Within r2SCAN+rVV10, Be5Se4S in #156 is found to have a formation energy of -0.99 eV per atom. IrRh2 in #141 was studied in r2SCAN meta-GGA, where its formation energy equals -0.01 eV per atom. Within r2SCAN+U, Au2NiO4 in #139 is found to have a formation energy of -0.37 eV per atom. Li5Ge4 in #38 was studied in DFT (PBEsol), where its formation energy equals -0.20 eV per atom. SiTe (silicon monotelluride) in #198 was studied in r2SCAN+rVV10, where its formation energy equals 0.27 eV per atom. Within r2SCAN meta-GGA, Be3Ni in #156 is found to have a formation energy of -0.27 eV per atom. Within r2SCAN meta-GGA, LuNb5C6 in C2/m is found to have a formation energy of -0.66 eV per atom. Within r2SCAN meta-GGA, Sn3ZrO8 in #10 is found to have a formation energy of -2.32 eV per atom. AlBe2F7 in #148 was studied in r2SCAN meta-GGA, where its formation energy equals -3.64 eV per atom. ScSbSe3 in #62 was studied in r2SCAN+D4, where its formation energy equals -1.13 eV per atom. Bi4Y2Nd4Sr2O6Te in #139 was studied in r2SCAN meta-GGA, where its formation energy equals -2.54 eV per atom. Within r2SCAN meta-GGA, Ti2YLiO6 in #26 is found to have a formation energy of -3.38 eV per atom. W3MoS8 in P-6m2 was studied in r2SCAN+rVV10, where its formation energy equals -0.94 eV per atom. Os3IrB4 in P-6m2 was studied in r2SCAN meta-GGA, where its formation energy equals -0.23 eV per atom. Within r2SCAN meta-GGA, TaLiN2 in #122 is found to have a formation energy of -1.16 eV per atom. Within HSE06+D3, COS (carbonyl sulfide) in #160 is found to have a formation energy of -0.47 eV per atom. Ta5CN4 in #187 was studied in r2SCAN meta-GGA, where its formation energy equals -1.14 eV per atom. Within r2SCAN meta-GGA, Sc4KB4O2N in #164 is found to have a formation energy of -1.75 eV per atom. Within r2SCAN meta-GGA, antifluorite lithium oxide is found to have a formation energy of -1.98 eV per atom. In experiments on Li2O (Fm-3m), the formation enthalpy is -142.4 kcal/mol (fluorite type, 298 K). Within r2SCAN meta-GGA, BiLaS in #129 is found to have a formation energy of -1.71 eV per atom. Rb4K4Pt in I4/m was studied in r2SCAN meta-GGA, where its formation energy equals 0.04 eV per atom. W4Cd4Cu2K5Te8Cl15 in #146 was studied in r2SCAN+rVV10, where its formation energy equals -1.13 eV per atom. Within r2SCAN meta-GGA, AlGaSe2Br2 in #6 is found to have a formation energy of -1.00 eV per atom. Within r2SCAN meta-GGA, Bi2SnMg in #122 is found to have a formation energy of -0.06 eV per atom. Within r2SCAN meta-GGA, Sn2Ge in #52 is found to have a formation energy of 0.06 eV per atom. AlBeB in #216 was studied in HSE06 hybrid DFT, where its formation energy equals -0.09 eV per atom. PtGe4As2 in #62 (spin polarisation off) was studied in r2SCAN meta-GGA, where its formation energy equals -0.01 eV per atom. Within DFT (PBEsol), Ti4Ag9C3 in P2/m is found to have a formation energy of -0.36 eV per atom. Within HSE06 hybrid DFT, LiLu2O5B in #55 is found to have a formation energy of -3.07 eV per atom. AlBe3Rh4 in #229 was studied in r2SCAN meta-GGA, where its formation energy equals -0.76 eV per atom. NbIrRbO6 in #8 was studied in r2SCAN meta-GGA, where its formation energy equals -1.81 eV per atom. Within r2SCAN+rVV10, CuLi2P in #216 is found to have a formation energy of -0.55 eV per atom.